Calculations on tetragonal lanthanum vanadate (I4₁/amd) ([100] axis strained uniaxially by +1%) with GGA-PBEsol yield an average electron effective mass of 1.19 m₀.